Calculated properties

r2SCAN+rVV10 gives the reaction PH3(g) + CH3* → PH2* + CH4(g) (exchange with a surface group; the molecule's H atom bonds to the surface group's C atom, and the rest of the molecule stays on the surface) at a surface Ga atom on otherwise clean GaAs(111)A-2×2 (a neighbouring As bears H, 1.66 nm² cell) (remark: not checked against measurements) an activation energy from the adsorbed state of 1.11 eV, a relative energy of the transition state (zero = separated reactants) of 0.46 eV and a reverse barrier from the adsorbed products of 1.40 eV.
RPBE//r2SCAN+rVV10 predicts that the reaction O-Si(SiCl3)Cl2* + NH3 → O-SiCl2(NH2)* + SiHCl3 (co-reactant's ligand exchange; following O-H* + Si2Cl6 → O-Si(SiCl3)Cl2* + HCl; the grafted Si is bonded to one O of the surface; SiCl3 = trichlorosilyl) on α-cristobalite SiO2(101) slab with 4.9 single Si–OH groups per square nanometer of surface (1.63 nm² cell) (remark: r2SCAN+rVV10 missed its lab check on barriers) has an activation energy from the adsorbed state of 1.09 eV, a transition state energy ETS referenced to the non-interacting reactants of 0.97 eV and a reverse barrier from the adsorbed products of 1.43 eV.
HSE06-D3(BJ)//r2SCAN+rVV10 predicts that the reaction N-GaMe2* + N2H4 → N-GaMe(NHNH2)* + CH4 (co-reactant's ligand exchange; following N-H* + GaMe3 → N-GaMe2* + CH4; the grafted Ga is bonded to one N and one NH2 of the surface) on (10-10) face of GaN with all outermost Ga singly NH2-terminated and all outermost N singly H-terminated (0.99 nm² cell) (remark: r2SCAN+rVV10 missed its lab check on barriers) has an activation energy from the adsorbed state of 2.02 eV, a transition state energy ETS referenced to the non-interacting reactants of 1.39 eV, a reverse barrier from the adsorbed products of 2.32 eV and an overall energy barrier including desorption (largest rise from any state to a subsequent one) of 2.02 eV.
r2SCAN+rVV10 predicts that the ligand transfer O* + CH3COCl → O-CO(CH3)* + Cl*, which hands Cl to a top Zn atom (originally bonded to 3 O) on bare wurtzite ZnO(10-10) (1.34 nm² cell) (remark: not checked against measurements; no saddle was found; the barrier from the intact adsorbed state is unknown) has an activation barrier relative to the initial state of 0.00 eV.
rev-vdW-DF2//r2SCAN+rVV10 gives the reaction OMe* → H2C=O* + H* (ligand's decomposition on a metal; following MeOH → OMe* + H) on Rh(111) clean surface (0.99 nm² cell) (remark: its electronic state is in doubt; r2SCAN+rVV10's magnetism here may be an artefact) an activation energy Ea of 0.59 eV and a reverse barrier height Eb,rev of 0.69 eV.
HSE06-D3(BJ)//r2SCAN+rVV10 gives the reaction CH3(g) + H* → CH4(g) (abstraction by a radical) at a surface Si atom on H-covered Si(001)-2×1 (2.36 nm² cell) (remark: r2SCAN+rVV10 missed its lab check on barriers) an activation energy from the adsorbed state of 0.11 eV, a transition state energy ETS referenced to the non-interacting reactants of -0.05 eV, a reverse barrier from the adsorbed products of 1.41 eV and an overall energy barrier including desorption (largest rise from any state to a subsequent one) of 0.17 eV.
HSE06-D3(BJ)//r2SCAN+rVV10 gives the reaction O-H* + Zr(NMe2)4 → O-Zr(NMe2)3* + HNMe2 (first ligand exchange) on hydroxylated In2O3 (bixbyite) (111), 3.4 bridging OH/nm^2 (1.78 nm² cell) (remark: r2SCAN+rVV10 missed its lab check on barriers; a barrierless path may exist) an activation energy from the adsorbed state of 0.09 eV, a relative energy of the transition state (zero = separated reactants) of -2.23 eV, a reverse barrier from the adsorbed products of 0.45 eV and an overall energy barrier including desorption (largest rise from any state to a later one) of 0.71 eV.
r2SCAN+rVV10 predicts that the reaction SnCl2(g) → SnCl2* (addition to dangling bonds; the Sn atom bridges the two sites) at the two atoms of one dimer (bare Ge and bare Ge) on otherwise Cl-passivated Si(001)-(2 × 1) surface (2.36 nm² cell) (remark: this method missed its lab check on barriers; no saddle was found; the barrier from the intact adsorbed state is unknown) has an Ea from the initial state of the path of 0.00 eV.
r2SCAN+rVV10 predicts that the ligand transfer Cl* + H(Me2amd) → Me2amd* + HCl (Me2amd = N,N'-dimethylacetamidinate), which hands Me2amd to the added Co atom (originally bonded to 4 Cl) on CoCl2(10-14) with one added CoCl2 unit (1.49 nm² cell) (remark: this method missed its lab check on barriers) has an activation energy from the adsorbed state of 1.67 eV, an apparent activation barrier relative to the separated reactants of -0.63 eV, a reverse barrier from the adsorbed products of 0.45 eV and an overall barrier including desorption (largest rise from any state to a later one) of 1.80 eV.
r2SCAN+rVV10 gives the ligand transfer F* + B(CH3)3 → CH3* + BF(CH3)2, which hands CH3 to a top Al atom (originally bonded to 6 F) on α-AlF3(01-12) at its sixfold site (1.92 nm² cell) (remark: this method missed its lab check on barriers; a higher saddle may lie on the way; the saddle may be that of another motion) an activation energy from the adsorbed state of 0.98 eV, an apparent activation barrier relative to the separated reactants of 0.23 eV and a reverse barrier from the adsorbed products of 1.08 eV.
r2SCAN+rVV10 gives the ligand transfer F* + Al(NMe2)3 → NMe2* + AlF(NMe2)2, which hands NMe2 to a top La atom (originally bonded to 9 F) on (0001) surface of LaF3 (1.33 nm² cell) (remark: this method missed its lab check on barriers; a lower path may exist; no saddle was found; the barrier may be largely the molecule's release from another site) an activation energy from the adsorbed state of 2.83 eV and an overall barrier including desorption (largest rise from any state to a later one) of 2.83 eV.
rev-vdW-DF2//r2SCAN+rVV10 gives the etch step (*N)2SiF2 + Cl(g) → (*N)SiClF2 + *N• (Cl• breaking the Si-N back bond, from the Si side; once the site has reacted with 1 HF) on amorphous Si3N4 with 4.3 F and 4.3 NH per nm² (at a site where one Si atom starts bonded to F at 1.58, F at 1.58, N at 1.73, N at 1.74 Å, 1.16 nm² cell) (remark: r2SCAN+rVV10 missed its lab check on barriers; a barrierless path may exist; a higher saddle may lie on the way; a lower path may exist; any barrier to the etchant's arrival is left out; its edge-sharing tetrahedra may be unusually reactive; one patch of a glass that a learned potential made; one site of one small amorphous model; semilocal DFT tends to lower or remove radicals' barriers; the saddle covers only a later part of the step; the surface is metastable, as it has a lower form) an activation energy from the adsorbed state of 0.93 eV.
RPBE//r2SCAN+rVV10 predicts that the reaction GeCl3* → GeCl2* + Cl* (decomposition of an adsorbed fragment; the group's Cl moves to a surface Ge atom that is two bonds from its site, and its Ge atom bonds to a surface Ge atom that is bonded to its site) at neighbouring atoms of two dimers in one row (Ge-GeCl3 and Ge-Cl) on otherwise clean germanium (001)-(2×1) surface (2.56 nm² cell) (remark: r2SCAN+rVV10 missed its lab check on barriers; other bonds change too; the forward barrier counts from a state in which a bond has already changed; the surface rearranged as it relaxed) has an activation barrier from the start of the path of 1.18 eV and a reverse barrier height Eb,rev of 0.30 eV.
RPBE//r2SCAN+rVV10 predicts that the reaction O-H* + V(NMe2)4 → O-V(NMe2)3* + HNMe2 (first ligand exchange) on hydroxylated m-HfO2(-111) with 2.3 terminal and 2.3 bridging OH groups per nm² (1.31 nm² cell) (remark: r2SCAN+rVV10 missed its lab check on barriers; a lower path may exist) has an activation energy from the adsorbed state of 0.39 eV, a relative energy of the transition state (zero = separated reactants) of 1.47 eV and a reverse barrier from the adsorbed products of 0.58 eV.
r2SCAN+rVV10 gives the reaction Al-O + H2O → Al-OH + H-O of one molecule with one Al-O bond in amorphous LaAlO3 (at the bond with the lowest transition state found) (remark: barely checked against measurements; a learned potential made the glass; probably about 0.2 eV too low, to judge by coupled cluster on molecules; the search is unsure in glasses with a metal; the molecule may have easier ways to react; the attacked bond doesn't fully break; includes the molecule's move from another atom, where it may react more easily) an activation barrier ΔE‡ referenced to the molecule's most stable precursor state at the bond of 0.05 eV.
RPBE//r2SCAN+rVV10 predicts that the ligand transfer F* + SOCl2 → Cl* + SOFCl, which hands Cl to the added Zr atom (originally bonded to 6 F) on β-ZrF4(100) with one ZrF4 adunit (1.54 nm² cell) (remark: r2SCAN+rVV10 missed its lab check on barriers; a higher saddle may lie on the way; the barrier may be largely the molecule's release from another site) has an activation energy from the adsorbed state of 0.59 eV, an apparent activation barrier relative to the separated reactants of 1.10 eV, a reverse barrier from the adsorbed products of 0.41 eV and an overall barrier including desorption (largest rise from any state to a later one) of 1.10 eV.
ωB97M-V//r2SCAN+rVV10 predicts that the ligand transfer F* + Sn(acac)2 → acac* + SnF(acac), which hands acac to a top Sc atom (originally bonded to 5 F) on (100) ScF3 at the fivefold site (1.62 nm² cell) (remark: r2SCAN+rVV10 missed its lab check on barriers; a higher saddle may lie on the way; a lower path may exist; the saddle covers only a later part of the step) has an activation barrier relative to the initial state of 0.18 eV and an apparent activation barrier relative to the separated reactants of -1.58 eV.
HSE06-D3(BJ)//r2SCAN+rVV10 predicts that the etch step (*P)2(*PH)GaCl → the surface without it + GaCl(g) (GaCl leaving; once the site has reacted with 1 HCl) on bare GaP(110) surface (1.25 nm² cell) (remark: not checked against measurements; a spin crossing wasn't calculated; a structure isn't fully relaxed; it's only for a move to another site; its electronic state is in doubt; the saddle may be that of another motion) has an energy barrier of 3.40 eV and a reverse barrier from the adsorbed products of 1.29 eV.
ωB97M-V//r2SCAN+rVV10 gives the reaction O-In(NMe2)2* + H2O → O-In(NMe2)(OH)* + HNMe2 (co-reactant's ligand exchange; following O-H* + In(NMe2)3 → O-In(NMe2)2* + HNMe2; the grafted In is bonded to one O and two OH of the surface) on hydroxyl-terminated β-Ga2O3(010), 5.8 terminal OH and 5.8 bridging OH per nm² (1.37 nm² cell) (remark: r2SCAN+rVV10 missed its lab check on barriers; a barrierless path may exist; a higher saddle may lie on the way; the saddle covers only a later part of the step) an activation barrier from the start of the path of 0.03 eV and a relative energy of the transition state (zero = separated reactants) of -1.17 eV.
ωB97M-V//r2SCAN+rVV10 predicts that the reaction Zn(CH3)2(g) → ZnCH3* + CH3* (dissociative adsorption; ZnCH3 goes to the P atom and CH3 to the In atom) at two top atoms that face each other across a trough (bare In and bare P) on InP(110) clean surface (1.47 nm² cell) (remark: r2SCAN+rVV10 missed its lab check on barriers) has an activation energy from the adsorbed state of 0.30 eV, a relative energy of the transition state (zero = separated reactants) of -0.66 eV, a reverse barrier height Eb,rev of 0.20 eV and an Ea,overall (largest energy increase from any state to a later one) of 0.30 eV.
ωB97M-V//r2SCAN+rVV10 gives the reaction SiH4(g) → SiH3* + H* (dissociative adsorption; SiH3 goes to the Sb atom and H to the Al atom) at two bonded surface atoms (bare Al and bare Sb) on AlSb(110) clean surface (1.61 nm² cell) (remark: r2SCAN+rVV10 missed its lab check on barriers) an activation energy from the adsorbed state of 1.28 eV, a relative energy of the transition state (zero = separated reactants) of 0.84 eV, a reverse barrier height Eb,rev of 1.52 eV and an Ea,overall (largest energy increase from any state to a later one) of 1.28 eV.
RPBE//r2SCAN+rVV10 gives the reaction H(g) + Cl* → HCl(g) (abstraction by a radical) at a surface Si atom on otherwise H-saturated 4H-SiC(0001) (a neighbouring Si bears H, 0.98 nm² cell) (remark: r2SCAN+rVV10 missed its lab check on barriers) an activation energy from the adsorbed state of 0.38 eV, a relative energy of the transition state (zero = separated reactants) of 0.41 eV and a reverse barrier from the adsorbed products of 0.58 eV.
RPBE//r2SCAN+rVV10 gives the etch step *OH + *OH → *O + H2O(g) (H2O forming from OH and a neighbouring OH; once the site has reacted with 2 HCl) on bare IrO2(110) surface (1.20 nm² cell) (remark: not checked against measurements; the initial surface may have a lower form) an energy barrier of 2.34 eV.
rev-vdW-DF2//r2SCAN+rVV10 gives the etch step (*N)(*O)2Si(NH2) + HF(g) + NH3(g) → (*N)(*O)2SiF + NH3(g) + NH3(g) (HF replacing NH2, with NH3 as the proton's relay) on amorphous Si2N2O surface with 1.7 NH2/nm², 3.4 OH/nm² and 3.4 NH/nm² (at the Si that starts bonded to O at 1.63, O at 1.64, N at 1.71 and N at 1.72 Å, whose 1.71 Å bond breaks, 1.18 nm² cell) (remark: r2SCAN+rVV10 missed its lab check on barriers; a higher saddle may lie on the way; a proton is already shared or passed in the adsorbed state; its edge-sharing tetrahedra may be unusually reactive; one patch of a glass that a learned potential made; one site of one small amorphous model; other bonds change too; the saddle covers only a later part of the step; the saddle may be that of another motion; the surface is metastable, as it has a lower form) an activation energy from the adsorbed state of 0.43 eV.